Simulation summary

| Compound | Space group | System | Theory | Remark | Result |
|---|---|---|---|---|---|
| bcc Mo bicrystal with C at its Σ3 (110) twist boundary | - | Γ = 1/0.84 atoms/nm² | r²SCAN | this method missed its lab check | solute trapping energy at the most stable trap site relative to an interstitial site in bulk Mo, negative if trapped -1.27 eV |
| (0001) face of beta-Si$_{3}$N$_{4}$ bearing 6.0 chlorine atoms and 6.0 NH groups per square nanometer | - | etch step (*N)2(*NH)SiCl + HCl(g) → (*N)2SiCl2···*NH2 (HCl adding across the Si-N back bond (to *NH)), in-plane cell area of 1.50 nm² | r2SCAN+rVV10 | so low a frequency is only rough | TS imag. freq. (lower limit) 110 1/cm |
| reduced-density amorphous InGaZnO$_{4}$ (ρ = 5.24 g cm⁻³) | - | Ga atom (neighbours O at 1.81, 1.82, 1.88 and 1.90 Å; nearest metal Zn at 3.01 Å; 2.41 Å from the defect) at interstitial H (charge +1; as a hydroxyl; nearest metals Ga at 2.4 Å, Zn at 2.7 Å, Zn at 2.9 Å, Zn at 2.9 Å and Ga at 3.1 Å) | r²SCAN | such values missed their lab check; a learned potential made the glass | gallium-71 quadrupolar coupling C_Q -10.8 MHz; electric field gradient asymmetry parameter 0.47 |
| amorphous In-Zn-O with In:Zn = 1:5 | - | O atom (neighbours Zn at 1.95 Å (which has 4 O), Zn at 2.03 Å (4 O), Zn at 2.07 Å (4 O), In at 2.14 Å (4 O); 2.54 Å from the defect) at an O vacancy holding one H (charge +1; as H on metal; the missing O was bonded to 1 In and 4 Zn; nearest metals Zn at 1.8 Å, Zn at 2.2 Å, In at 2.2 Å, Zn at 2.6 Å and Zn at 2.7 Å) | r²SCAN | not checked against measurements; a learned potential made the glass; without the cell's charged background, about 0.2 eV higher per unit of positive charge; with the core hole its sign may differ | initial-state chemical shift of the O 1s binding energy from its mean in the defect-free film 0.22 eV; ΔE$_{B}$(O 1s, initial state) with respect to the same site in the defect-free cell -0.36 eV |
| Al$_{3}$Ru$_{2}$ | I4/mmm, no. 139 | randomly placed Al vacancies, c = 3.0/100 per lattice site, or 5% relative to Al sites only | r2SCAN on PBEsol geometries | - | density of states at the Fermi level 0.36 states/(eV atom) |
| the aqueous cleavage of the Ge-H bond of GeH(GeH3)2-H (a cluster model of germanium) by OH⁻ | - | 6 further explicit waters, etchant at 1 mol/L, direct path with no adduct | r2SCAN-D4/SMD//B3LYP-D4 | this method missed its lab check; the change with temperature is unreliable; ωB97M-V's barriers for Ge and SiGe are far above those from measured etch rates | log10 of the per-bond transition state theory rate in s⁻¹ at 80 °C in 1 M etchant -6.2 |
| amorphous In-Ga-O with In:Ga = 3:1 | - | O atom (neighbours In at 2.08 Å (which has 5 O), In at 2.08 Å (5 O), In at 2.13 Å (6 O)), sample 2, generated by quenching, no defect introduced, smeared by 1 eV, energy axis anchored to the peak position measured for ZnO | r2SCAN with half a core hole | not checked against measurements; a learned potential made the glass | oxygen K-edge photoabsorption cross section at peak 1 of 3 1.16 Mb; O K-edge absorption cross section at the 2nd of 3 peaks 0.76 Mb; O K-edge XANES peak cross-section (peak 3 of 3) 0.56 Mb |
| gaseous CClI3 | - | name: chlorotriiodomethane | ωB97M-V//ωB97X-D3(BJ) | - | vertical IP 9.20 eV |
| reaction B2* → 2 B* on Si-terminated MnP-type RhSi(011) (axes b < a < c) | - | - | harmonic transition-state theory on rev-vdW-DF2 | this method missed its lab check on barriers; the saddle has no imaginary mode on a rigid slab | log10(k$_{f}$/s⁻¹) at 200 °C -0.6; log10(k$_{f}$/s⁻¹) at 300 °C 1.8; log10(k$_{f}$/s⁻¹) at 400 °C 3.4; log10 of the backward rate constant in site⁻¹ s⁻¹ at 300 °C and unit coverages 9.4 |
| iridium | Fm$\bar{3}$m, no. 225 | free-standing 0.68 nm thick (110) film, 5 atomic layers thick, top surface covered by an ordered oxygen overlayer at 9.5 atoms nm⁻² | r²SCAN | not checked against measurements; for the clean film: magnetic here, unlike the bulk, perhaps spuriously | oxygen adsorption energy ΔE$_{ads}$ per adatom (referenced to ½ O$_{2}$, negative if favorable, without zero-point correction) -1.89 eV |
| the aqueous cleavage of the Si-H bond of Si(SiH3)3-H (a cluster model of silicon) by water | - | 3 further explicit waters, in pure water, associative path | ωB97M-V/SMD//B3LYP-D4 | this method missed its lab check | Gibbs free energy of association of the separated reactants into the reactant complex at 25 °C 22.3 kJ mol⁻¹; ΔG(INT) vs. separated reactants (adduct, 25 °C) 125.9 kJ mol⁻¹; ΔG(separated reactants → TS2) at 25 °C (2 H transfers with Si–H bond breaking) 145.2 kJ mol⁻¹; ΔG of the product complex vs. separated reactants (25 °C) -19.0 kJ mol⁻¹ |
| wz-AlN:Mg,Ta with 16.7% Mg and 8.33% Ta as percentages of all cation sites | - | (0001) thin film under -2% biaxial strain, one quasirandom Al$_{36}$Mg$_{8}$Ta$_{4}$N$_{48}$ supercell, monodomain state | r²SCAN | not checked against measurements | elastic stiffness constant C$_{11}$ 369 GPa; elastic stiffness constant C$_{12}$ 155 GPa; elastic stiffness constant C$_{13}$ 113 GPa; elastic stiffness constant C$_{33}$ 340 GPa; elastic stiffness constant C$_{44}$ 95 GPa |